At the r2SCAN level, trigonal H2As2ZrO6 (P-3m1) shows an average electron effective mass of 0.73 mₑ.
According to mBJ, monoclinic Sr6Se3TeS2 (C2/m) (remark: doubtful) has an average electron effective mass of 0.46 mₑ.
At the MGGAC level, orthorhombic RbAuS2 (Pmmm) shows an average electron effective mass of 0.40 mₑ.
According to BLYP, monoclinic Mg2S3O (P21) has an average electron effective mass of 1.35 mₑ.
At the r2SCAN level, tetragonal Sr2ScBiO6 (I4/m) shows an average electron effective mass of 0.54 mₑ.
According to GAM, SrCu2Se2 (P-3m1) has an average electron effective mass of 0.10 mₑ.
According to PBEsol, orthorhombic Mg2AlNO2 (Cmc21) has an average electron effective mass of 0.30 mₑ.
At the PBEsol level, tetragonal Ba2HFCl2 (P-4m2) shows an average electron effective mass of 0.56 mₑ.